First-principles data

Formula, Theory, Remark, 0 K bond dissociation energy [eV]
the gas-phase dissociation SnH2(OH2) → SnH(OH2) + H, ωB97M-V//ωB97X-D3(BJ), not checked against measurements, 2.75